DFT results

Al2Se3S2 [Cm], -1% uniaxial strain along [010]
functional: r2SCAN
volume: 23.8 Å³/atom

Sc4AgNi2Zn [R-3m]
functional: PBEsol
remark: without LO-TO splitting
top optical phonon: 245 cm-1

Si5Se6 [C2/m]
functional: MACE-MPA-0 (machine-learned potential)
remark: without LO-TO splitting
top optical phonon: 284 cm-1

CrAl₂Mo₂C₅ [R3m]
functional: r2SCAN
density: 6.081 g/cm³
mean distance to the nearest neighbour: 2.111 Å
lattice constant a: 3.006 Å
lattice constant c: 37.47 Å
mean distance from the Cr site to its 6 nearest neighbours: 2.084 Å

LiIrNiGa [F-43m]
functional: PET-OMat-S (machine-learned potential)
energy of formation: -0.37 eV/atom

Sn₄TeS₇ [P3m1], -1.5% biaxial strain in the (0001) plane
functional: rVV10
hole mass (harmonic mean over directions): 0.468 m_e
energy relative to the unstrained cell: 4.242 meV/atom
mean in-plane stress, positive in tension: -1.855 GPa

MgPb3Se2Te2 [Cmm2]
functional: TASK
mean electron mass: 0.17 m_e

CsMg₄Bi₃ [P4/mmm]
functional: HSE06
calculated band gap: 1.18 eV